DFT results

We ran DFT (r2SCAN) on the (001) surface of Sc2Co2Al (Immm) and found that its surface energy is 1.5 J m-2.
We ran r²SCAN+rVV10 on Sb2OTe2 (100) (P4/nmm) and found that its surface energy is 0.1 J m-2.
When Bi4O4Se3 (113) (Amm2) is calculated with r²SCAN+rVV10, the surface energy is 0.6 J m-2.
We ran DFT (r2SCAN) on Ca2YIr4Ge4 (112) (I-42m) and found that its surface energy is 1.4 J m-2.
When CaCd3Se4 (210) (P-43m) is calculated with r²SCAN+rVV10, the surface energy is 0.6 J m-2.
When AlMo4S8 (110) (F-43m) is calculated with DFT (r2SCAN), the surface energy is 0.9 J m-2.
We ran DFT (r2SCAN) on the (001) surface of potassium difluorophosphate (KPO2F2) (Pnma) and found that its surface energy is 0.1 J m-2.
We ran DFT (r2SCAN) on Ag2HgSiSeS3 (001) (Cm) (remark: may be polar) and found that its surface energy is 0.9 J m-2.
When Ca2(O2)Cl2 (001) (C2/m) is calculated with DFT (r2SCAN), the surface energy is 0.0 J m-2.
We ran DFT (r2SCAN) on the (10-10) surface of Sr3Co(CN)3 (P63/m) (no spin) and found that its surface energy is 0.6 J m-2.
We ran DFT (r2SCAN) on BaCdGa4O8 (211) (Imm2) and found that its surface energy is 1.2 J m-2.
We ran r²SCAN+rVV10 on Li2ZnS2 (10-11) (P3m1) (remark: perhaps lowered by a distortion) and found that its surface energy is 0.6 J m-2.